Simulation summary

Formula & Case & Theory & Remark & ⁶⁷Zn quadrupole coupling C_Q (eQV_zz/h) [MHz] \\
\hline
amorphous oxide of In and Zn in the atomic ratio 1:5 & Zn atom (bonded to 5 O; 3.70 Å from the defect) at interstitial H (charge +1; as a hydroxyl; nearest metals Zn at 2.2 Å, Zn at 2.3 Å, Zn at 2.5 Å, Zn at 2.8 Å and Zn at 2.9 Å) & HSE06 on r²SCAN geometries & such values missed their lab check; a learned potential made the glass & 24.3 \\
amorphous Ga-Zn oxide (Ga:Zn = 1:5) & Zn atom (bonded to 3 O; to 4 O without the defect; 3.00 Å from the defect) at interstitial H (charge -1; as H on metal; nearest metals Zn at 1.6 Å, Zn at 1.8 Å, Zn at 3.0 Å, Zn at 3.0 Å and Zn at 3.2 Å) & HSE06 on r²SCAN geometries & such values missed their lab check; a learned potential made the glass; usually not the lowest form at this charge & 51.0 \\